Simulation summary

F-43m GaP(100) on I41/a SrMoO4(001) by r2SCAN+rVV10 → work of separation 0.867 J/m^2, minimum atom–atom distance between film and substrate 2.07 Å, interface dipole 1.31 eV
InS(101) (Pnnm)/ZnGa2O4(111) (Fd-3m) stack by r2SCAN+rVV10 → work of separation 2.17 J/m^2, minimum atom–atom distance between film and substrate 2.15 Å, interface dipole 1.39 eV
Ru(10-10) (P63/mmc)/CaCO3(10-14) (R-3c) stack by r2SCAN+rVV10 (remark: this method failed a lab check: work of separation) → work of separation 0.931 J/m^2
F-43m CdS(110) on P-4m2 InGaAs2(100) [zincblende (110)] by r2SCAN+rVV10 → work of separation 1.30 J/m^2, minimum atom–atom distance between film and substrate 2.54 Å, interface dipole 0.312 eV
ZrMo2O8(001) (C2/c)/InSb(110) (F-43m) stack by r2SCAN+rVV10 → work of separation 0.432 J/m^2, minimum atom–atom distance between film and substrate 2.21 Å, interface dipole 0.665 eV
LaCu2(10-11) (P6/mmm)/TaN(10-11) (P-6m2) stack by r2SCAN+rVV10 → work of separation 3.31 J/m^2, minimum atom–atom distance between film and substrate 2.43 Å, work function difference (LaCu2 minus TaN) -1.00 eV
MoS2(0001) (R3m)/CuAlO2(11-20) (R-3m) stack by r2SCAN+rVV10 → work of separation 0.490 J/m^2, minimum atom–atom distance between film and substrate 2.63 Å, interface dipole 0.478 eV
Al(110) (Fm-3m)/Co2MnAl(110) (Fm-3m) stack by r2SCAN+rVV10 → work of separation 3.74 J/m^2, minimum atom–atom distance between film and substrate 2.37 Å, work function difference (Al minus Co2MnAl) -0.587 eV